DFT results

LuLaO2Te (I4mm) / HSE06 / shear modulus (Hill average) 24.72 GPa / Young's modulus (Hill average) 67.20 GPa / elastic constant C11 177.6 GPa / elastic constant C12 42.43 GPa / elastic constant C13 40.18 GPa / elastic constant C33 125.0 GPa
ZnCdMg2O4 (Cmmm) / MACE-MPA-0 (machine-learned potential) / shear modulus (Hill average) 67.97 GPa / Young's modulus (Hill average) 176.7 GPa / highest zone-centre vibration of the computed cell 542.7 cm⁻¹ / energy of mixing from Cd3ZnO4 and Mg3ZnO4 in the Cmmm structure 57.56 meV/atom / Poisson's ratio (Hill average) 0.300 / longitudinal speed of sound in a polycrystal 6.554 km/s
Ta3Pd (Pm-3n) / MACE-MPA-0 (machine-learned potential) / shear modulus (Hill average) 72.50 GPa / Young's modulus (Hill average) 195.3 GPa / elastic constant C11 354.1 GPa / elastic constant C12 142.4 GPa / elastic constant C44 56.03 GPa / highest zone-centre vibration of the computed cell 123.2 cm⁻¹
In4GaP4Sb (Imm2) / r2SCAN / shear modulus (Hill average) 32.98 GPa / Young's modulus (Hill average) 84.54 GPa / Poisson's ratio (Hill average) 0.282 / Vickers hardness (empirical estimate) 4.980 GPa / longitudinal speed of sound in a polycrystal 4.708 km/s
Pt4Mg5Ga (C2/m) / PET-OMat-S (machine-learned potential) / shear modulus (Hill average) 35.07 GPa / Young's modulus (Hill average) 93.39 GPa / highest zone-centre vibration of the computed cell 311.9 cm⁻¹ / energy of mixing from Pt2Mg3 and Pt2Ga3 in the P-3m1 structure -16.14 meV/atom / Poisson's ratio (Hill average) 0.332 / longitudinal speed of sound in a polycrystal 3.989 km/s
Cu9AgAl2Ni3 (Cm) / PET-OMat-S (machine-learned potential) / shear modulus (Hill average) 46.42 GPa / Young's modulus (Hill average) 125.4 GPa / highest zone-centre vibration of the computed cell 391.3 cm⁻¹ / energy of mixing from NiAgCu3 and NiAlCu3 in the R3m structure -16.67 meV/atom / Poisson's ratio (Hill average) 0.350 / longitudinal speed of sound in a polycrystal 4.972 km/s
AuPtLa2Ge4 (P-1) / PET-MAD-S 1.6 (machine-learned potential) / shear modulus (Hill average) 26.82 GPa / Young's modulus (Hill average) 72.35 GPa / highest zone-centre vibration of the computed cell 212.0 cm⁻¹ / energy of mixing from LaPtGe2 and LaAuGe2 in the Cmcm structure 3.667 meV/atom / Poisson's ratio (Hill average) 0.349 / longitudinal speed of sound in a polycrystal 3.546 km/s
CuCo3La2As4 (P-4m2) / PET-OMat-S (machine-learned potential) / shear modulus (Hill average) 56.00 GPa / Young's modulus (Hill average) 144.0 GPa / elastic constant C11 184.1 GPa / elastic constant C12 64.42 GPa / elastic constant C13 84.07 GPa / elastic constant C33 174.2 GPa
Mg4TeSeCl4 (C2/m) / MACE-MPA-0+D3(BJ) (machine-learned potential) / shear modulus (Hill average) 18.50 GPa / Young's modulus (Hill average) 44.05 GPa / highest zone-centre vibration of the computed cell 314.9 cm⁻¹ / energy of mixing from Mg2TeCl2 and Mg2SeCl2 in the P-3m1 structure 19.97 meV/atom / Poisson's ratio (Hill average) 0.190
In6TeS2Se3 (Cm) / rVV10 / shear modulus (Hill average) 12.60 GPa / Young's modulus (Hill average) 32.72 GPa / Poisson's ratio (Hill average) 0.299
Al3MnY3Ge2 (P-62m) / PBEsol / shear modulus (Hill average) 70.21 GPa / Young's modulus (Hill average) 168.6 GPa / elastic constant C11 163.9 GPa / elastic constant C12 40.99 GPa / elastic constant C13 65.71 GPa / elastic constant C33 176.2 GPa
InAlCuAgTe4 (I-4) / r2SCAN / shear modulus (Hill average) 19.56 GPa / Young's modulus (Hill average) 51.79 GPa / energy of mixing from AgCuAl2Te4 and AgCuIn2Te4 in the I-42m structure -2.954 meV/atom / Poisson's ratio (Hill average) 0.324 / longitudinal speed of sound in a polycrystal 3.656 km/s / transverse speed of sound in a polycrystal 1.867 km/s
Zn4AlIn3N4O4 (P1) / MACE-MPA-0 (machine-learned potential) / shear modulus (Hill average) 45.63 GPa / Young's modulus (Hill average) 120.3 GPa / highest zone-centre vibration of the computed cell 659.9 cm⁻¹ / energy of mixing from ZnAlNO and ZnInNO in the Pca21 structure 14.01 meV/atom / Poisson's ratio (Hill average) 0.318 / longitudinal speed of sound in a polycrystal 5.429 km/s
AlBa2SiP (P2_1/m) / PBEsol / shear modulus (Hill average) 12.27 GPa / Young's modulus (Hill average) 31.94 GPa / Poisson's ratio (Hill average) 0.302 / longitudinal speed of sound in a polycrystal 3.358 km/s / transverse speed of sound in a polycrystal 1.789 km/s / elastic Debye temperature 188.9 K
ZrNi2Si (P63/mmc) / MACE-MPA-0 (machine-learned potential) / shear modulus (Hill average) 94.22 GPa / Young's modulus (Hill average) 239.4 GPa / elastic constant C11 310.3 GPa / elastic constant C12 146.8 GPa / elastic constant C13 86.30 GPa / elastic constant C33 310.9 GPa
TlLa5Se2S2 (Cm) / PET-MAD-S 1.6 (machine-learned potential) / shear modulus (Hill average) 33.02 GPa / Young's modulus (Hill average) 86.71 GPa / highest zone-centre vibration of the computed cell 227.9 cm⁻¹ / energy of mixing from La5TlSe4 and La5TlS4 in the I4/m structure 5.166 meV/atom / Poisson's ratio (Hill average) 0.313 / longitudinal speed of sound in a polycrystal 4.297 km/s
AuPd2Zr (I4/mmm) / EAM (force field) / shear modulus (Hill average) 24.47 GPa / Young's modulus (Hill average) 69.74 GPa / elastic constant C11 165.4 GPa / elastic constant C12 149.6 GPa / elastic constant C13 149.6 GPa / elastic constant C33 171.2 GPa
RbKGeF6 (P3m1) / SevenNet-0 (machine-learned potential) / shear modulus (Hill average) 8.04 GPa / Young's modulus (Hill average) 20.96 GPa / highest zone-centre vibration of the computed cell 544.7 cm⁻¹ / energy of mixing from K2GeF6 and Rb2GeF6 in the P-3m1 structure 3.235 meV/atom / Poisson's ratio (Hill average) 0.303 / longitudinal speed of sound in a polycrystal 2.840 km/s
Ag2CsCl3 (Cmcm) / SevenNet-l3i5 (machine-learned potential) / shear modulus (Hill average) 4.16 GPa / Young's modulus (Hill average) 10.73 GPa / highest zone-centre vibration of the computed cell 224.7 cm⁻¹ / Poisson's ratio (Hill average) 0.288 / longitudinal speed of sound in a polycrystal 1.936 km/s / transverse speed of sound in a polycrystal 1.056 km/s
RhPd2Pt6 (Immm) / PET-OMat-S (machine-learned potential) / shear modulus (Hill average) 50.17 GPa / Young's modulus (Hill average) 139.9 GPa / highest zone-centre vibration of the computed cell 182.6 cm⁻¹ / energy of mixing from RhPt8 and RhPd8 in the I4/mmm structure -22.07 meV/atom / Poisson's ratio (Hill average) 0.394 / longitudinal speed of sound in a polycrystal 4.013 km/s
Ga2ScIn3N6 (P1) / PET-OMat-S (machine-learned potential) / shear modulus (Hill average) 62.19 GPa / Young's modulus (Hill average) 161.5 GPa / highest zone-centre vibration of the computed cell 602.9 cm⁻¹ / energy of mixing from GaIn2N3 and GaSc2N3 in the Imm2 structure 3.626 meV/atom / Poisson's ratio (Hill average) 0.299 / longitudinal speed of sound in a polycrystal 6.050 km/s
AgPtPdIrO6 (R3) / SevenNet-0 (machine-learned potential) / shear modulus (Hill average) 25.67 GPa / Young's modulus (Hill average) 72.49 GPa / elastic constant C11 181.6 GPa / elastic constant C12 148.6 GPa / elastic constant C13 109.2 GPa / elastic constant C33 157.2 GPa
WMo3Zr4Si4 (C2/m) / PET-MAD-S 1.6 (machine-learned potential) / shear modulus (Hill average) 74.45 GPa / Young's modulus (Hill average) 193.4 GPa / highest zone-centre vibration of the computed cell 356.3 cm⁻¹ / energy of mixing from ZrMoSi and ZrWSi in the I4/mmm structure 2.396 meV/atom / Poisson's ratio (Hill average) 0.299 / longitudinal speed of sound in a polycrystal 5.818 km/s
VB2F8 (C2/m) / MACE-MPA-0+D3(BJ) (machine-learned potential) (remark: doubtful: it relaxed to a cell whose proportions differ from the given one's by over 8%) / shear modulus (Hill average) 9.89 GPa / Young's modulus (Hill average) 26.16 GPa / Poisson's ratio (Hill average) 0.323
CuY2Te (Cmcm) / PET-OMat-S (machine-learned potential) / shear modulus (Hill average) 25.31 GPa / Young's modulus (Hill average) 66.78 GPa / Poisson's ratio (Hill average) 0.319 / longitudinal speed of sound in a polycrystal 3.991 km/s / transverse speed of sound in a polycrystal 2.055 km/s / elastic Debye temperature 232.6 K
Zn2PN3 (Cmc21) / PBEsol / shear modulus (Hill average) 99.64 GPa / Young's modulus (Hill average) 254.8 GPa / Poisson's ratio (Hill average) 0.279 / longitudinal speed of sound in a polycrystal 7.742 km/s / transverse speed of sound in a polycrystal 4.288 km/s / elastic Debye temperature 651.4 K
Pb5SSe4 (I4/m) / PBEsol / shear modulus (Hill average) 30.59 GPa / Young's modulus (Hill average) 77.39 GPa / elastic constant C11 123.0 GPa / elastic constant C12 28.87 GPa / elastic constant C13 12.44 GPa
PbSn4In3Co4 (Amm2) / SevenNet-l3i5 (machine-learned potential) / shear modulus (Hill average) 23.13 GPa / Young's modulus (Hill average) 63.77 GPa / highest zone-centre vibration of the computed cell 198.0 cm⁻¹ / energy of mixing from CoInSn and CoSnPb in the P4/mbm structure 6.987 meV/atom / Poisson's ratio (Hill average) 0.378 / longitudinal speed of sound in a polycrystal 3.591 km/s
Nb5TaSe24I2 (Cccm) / PBEsol / shear modulus (Hill average) 7.45 GPa / Young's modulus (Hill average) 20.13 GPa / highest zone-centre vibration of the computed cell 318.5 cm⁻¹ / Poisson's ratio (Hill average) 0.350 / longitudinal speed of sound in a polycrystal 2.423 km/s / transverse speed of sound in a polycrystal 1.162 km/s
Co2BaB2 (I4/mmm) / MACE-MPA-0 (machine-learned potential) / shear modulus (Hill average) 47.51 GPa / Young's modulus (Hill average) 118.1 GPa / elastic constant C11 183.6 GPa / elastic constant C12 16.75 GPa / elastic constant C13 39.17 GPa / elastic constant C33 134.4 GPa
Pt2Au2Cu3 (P-1) / MACE-MPA-0 (machine-learned potential) / shear modulus (Hill average) 41.66 GPa / Young's modulus (Hill average) 114.9 GPa / Poisson's ratio (Hill average) 0.379 / longitudinal speed of sound in a polycrystal 3.720 km/s / transverse speed of sound in a polycrystal 1.640 km/s / elastic Debye temperature 223.8 K
Ge2PtS2Te2 (C2/m) / PET-OMAD-S+D3(BJ) (machine-learned potential) (remark: doubtful: it relaxed to a cell whose proportions differ from the given one's by over 8%) / shear modulus (Hill average) 29.61 GPa / Young's modulus (Hill average) 74.05 GPa / Poisson's ratio (Hill average) 0.250